Simulation summary

| Compound | Space group | System | Method | Remark | Result | observed |
|---|---|---|---|---|---|---|
| Sn2GeSiTe8 | Pmmm, No. 47 | - | DFT (r2SCAN) | - | E_f 0.19 eV/atom | - |
| MgZn4CoO6 | P3m1, No. 156 | - | MACE-MPA-0 (machine-learned potential) | not the ground state | lowest Γ-point phonon frequency excluding acoustic modes (imaginary reported as negative) 52.52 cm-1 | - |
| ordered Ta0.5Nb0.5N | P-6m2, No. 187 | -2.4% biaxial strain in the (0001) plane | MACE-MPA-0 (machine-learned potential) | - | cell volume per atom 10.5 Å³ per atom | - |
| ordered InSb0.75As0.25 | P-43m, No. 215 | - | DFT (LDA) | - | cell volume per atom 32.2 Å³ per atom | - |
| Mo3Ru3P2 | Pm | - | DFT (r2SCAN) | doubtful: it includes the strain energy of another functional's geometry | E_f -0.11 eV/atom | - |
| Zr2VSe6 | - | 2D form | DFT (LDA) | - | spin polarisation of the electronic states near the Fermi level 71.42 %; highest spin moment of any atom 0.989 μB | - |
| CuCrOS | Pm | +2.4% shear strain between [010] and [100] | DFT-PBEsol | doubtful: the cell may not be fully relaxed | minimum first-shell coordination distance d_min of S 2.278 Å; longest S–neighbour distance in the first coordination sphere 2.685 Å | - |
| α-quartz silicon(IV) oxide | - | - | GW (G₀W₀@PBE) | - | calculated E_gap 8.70 eV | band gap 9.0 eV (quartz, approximate) |